First-principles data

## W(110) (clean surface), reaction HfCl4 → HfCl3* + Cl* at a full inhibitor layer of pyridine (bound by pyridine → C5H4N* + ½ H2; 4.7 per nm²), less one molecule per cell,, 1.48 nm² periodic slab, gas held at 10 Pa
transition-state theory on optB88-vdW//r2SCAN+rVV10 results
remark: not checked against measurements; a higher saddle may lie on the way; the inhibitors move aside, over an unknown barrier; the product can fall back, so it assumes a further step that takes 1 s; with estimated vibrations
log10 of the net rate per site in s⁻¹, ignoring competing reactions (150 °C): -16.0
log10 of the net rate per site in s⁻¹, ignoring competing reactions (250 °C): -12.8
log10 of the net rate per site in s⁻¹, ignoring competing reactions (350 °C): -10.7

## amorphous HfO2 with 6.7 OH/nm², reaction Hf(NMe2)4 → HfC8H24N4(H)* (in which the surface's O-H bond parts, with what it took from the surface in brackets; Hf(NMe2)4 = tetrakis(dimethylamido)hafnium) at a full inhibitor layer of (dimethylamino)trimethylsilane (bound by SiMe3(NMe2) + H* → SiC3H9* + C2H7N; 2.5 per nm²), 1.19 nm² periodic slab, gas held at 10 Pa
transition-state theory on optB88-vdW//r2SCAN+rVV10 results
remark: not checked against measurements; a product has no bond to the surface, and might desorb; one patch of a glass that a learned potential made; the product can fall back, so it assumes a further step that takes 1 s; with estimated vibrations
log10 of the net rate per site in s⁻¹, ignoring competing reactions (150 °C): -10.0
log10 of the net rate per site in s⁻¹, ignoring competing reactions (250 °C): -12.1
log10 of the net rate per site in s⁻¹, ignoring competing reactions (350 °C): -13.5

## amorphous SiO2 with 4.1 OH per nm², reaction [C5H7O2]* + MoO2Cl2 → Cl* + [C5H7O2]MoO2Cl* at a full inhibitor layer of acetylacetone (enol) (bound by Hacac → C5H7O2* + H*; 0.7 per nm²), 1.45 nm² cell, gas at 10 Pa
transition-state theory on HSE06-D3(BJ)//r2SCAN+rVV10 results
remark: not checked against measurements; one patch of a glass that a learned potential made; the product can fall back, so it assumes a further step that takes 1 s; the slab has a lower form; with estimated vibrations
log10 of the net rate per site in s⁻¹, ignoring competing reactions (250 °C): -18.3
log10 of the net rate per site in s⁻¹, ignoring competing reactions (400 °C): -17.3
log10 of the net rate per site in s⁻¹, ignoring competing reactions (550 °C): -16.5

## amorphous Al2O3 with 7.2 OH/nm², reaction O-[C4H12NSi]* + Ru(EtCp)2 → O-Ru(EtCp)* + [C4H12NSi]EtCp (Ru(EtCp)2 = bis(ethylcyclopentadienyl)ruthenium) at a full inhibitor layer of bis(dimethylamino)dimethylsilane (bound by SiMe2(NMe2)2 + H* → SiC4H12N* + C2H7N; 1.8 per nm²), less one molecule per cell,, 1.11 nm² periodic slab, gas held at 10 Pa
transition-state theory on optB88-vdW//r2SCAN+rVV10 results
remark: not checked against measurements; a higher saddle may lie on the way; from a constrained structure, not a true saddle; one patch of a glass that a learned potential made; the slab has a lower form; with estimated vibrations
log10 of the net rate per site in s⁻¹, ignoring competing reactions (150 °C): -39.9
log10 of the net rate per site in s⁻¹, ignoring competing reactions (250 °C): -30.1
log10 of the net rate per site in s⁻¹, ignoring competing reactions (350 °C): -24.7

## non-crystalline Si3N4 with 4.3 surface NH2 and 4.3 surface NH per square nanometer, reaction N-H* + HfCp(NMe2)3 → N-Hf(C5H5)(NMe2)2* + HNMe2 (HfCp(NMe2)3 = (cyclopentadienyl)tris(dimethylamido)hafnium) at a full inhibitor layer of 1,2,4-triazole (bound by triazole + NH2* → C2H2N3* + NH3; 3.4 per nm²), 1.16 nm² periodic slab, gas held at 10 Pa
transition-state theory on rev-vdW-DF2//r2SCAN+rVV10 results
remark: not checked against measurements; an unconfirmed saddle; its edge-sharing tetrahedra may be unusually reactive; one patch of a glass that a learned potential made; the separated products may be too high; the slab has a lower form; with estimated vibrations
log10 of the net rate per site in s⁻¹, ignoring competing reactions (150 °C): -3.7
log10 of the net rate per site in s⁻¹, ignoring competing reactions (250 °C): -3.7
log10 of the net rate per site in s⁻¹, ignoring competing reactions (350 °C): -3.7

## Cu(111) (clean surface), reaction [I]* + Hf(NMe2)4 → NMe2* + [I]Hf(NMe2)3 (Hf(NMe2)4 = tetrakis(dimethylamido)hafnium) at a full inhibitor layer of iodoethane (bound by EtI → C2H5* + I*; 2.7 per nm²), less one molecule per cell,, 1.48 nm² periodic slab, gas held at 10 Pa
transition-state theory on optB88-vdW//r2SCAN+rVV10 results
remark: not checked against measurements; with estimated vibrations
log10 of the net rate per site in s⁻¹, ignoring competing reactions (150 °C): -6.6
log10 of the net rate per site in s⁻¹, ignoring competing reactions (250 °C): -6.3
log10 of the net rate per site in s⁻¹, ignoring competing reactions (350 °C): -6.1

## Ru(0001) (clean surface), reaction RuO4 → RuO3* + O* at a full inhibitor layer of (dimethylamino)trimethylsilane (bound by SiMe3(NMe2) → SiC5H14N* + ½ H2; 1.9 per nm²), less one molecule per cell,, 1.57 nm² periodic slab, gas held at 10 Pa
transition-state theory on r2SCAN+rVV10 results
remark: not checked against measurements; an unconfirmed saddle; with estimated vibrations
log10 of the net rate per site in s⁻¹, ignoring competing reactions (150 °C): 4.3
log10 of the net rate per site in s⁻¹, ignoring competing reactions (250 °C): 4.3
log10 of the net rate per site in s⁻¹, ignoring competing reactions (350 °C): 4.2